{"compound": "diamond cubic Si", "space_group": "Fd-3m", "system": "Te on Si's site next to Te on Si's site, charge +1, spin 1/2, about C3v symmetry, nucleus: Si with 4 Si at 2.35 to 2.36 Å, 4.49 Å from the atom with the most spin, mean of 3 alike", "method": "HSE06", "remark": "probably depends on the cell's size; the isotropic part lacks core polarization", "²⁹Si isotropic hyperfine coupling constant [MHz]": -18.3, "anisotropic ²⁹Si hyperfine constant b (A∥ = a + 2b) [MHz]": -0.23}
{"compound": "beta-SiC", "system": "Fe dopant on a Si site, 3C polytype, charge +1, spin 1/2, about D2d symmetry, nucleus: Si with 4 C at 1.88 to 1.92 Å, 3.09 Å from the atom with the most spin, mean of 4 alike", "method": "DD-PBE0 on HSE06 geometries", "remark": "the ground state is unsure; may be spin-contaminated; the isotropic part lacks core polarization", "²⁹Si isotropic hyperfine coupling constant [MHz]": -24.7, "anisotropic ²⁹Si hyperfine constant b (A∥ = a + 2b) [MHz]": -2.54}